First-principles data

Within RPBE, interfacial H in the Ir(111)/Si3N4(0001) coincidence interface (beta polymorph of Si3N4) (one solute atom per 1.60 nm², matched at 25:3 surface cells, rotated by 30°, Si3N4 strained by 3.2% and 3.2%) (remark: not checked against measurements; an idealized interface, with no sites tried inside the Si3N4) is found to have an E_seg,min (from a bulk Ir interstitial site, negative if bound) of -1.92 eV.